Simulation summary

wurtzite AlN, Sc–N defect pair (Sc_Al–Nᵢ), charge 0, spin 1/2, about Cs symmetry, nucleus: N with 1 N at 1.34 Å, 2 Al at 1.81 to 2.03 Å and 1 Sc at 2.08 Å, part of the defect and with the most spin, mean of 2 alike by r2SCAN on HSE06 geometries -> ¹⁴N NQCC -4.09 MHz, atomic spin population (Voronoi partitioning) 0.399 electrons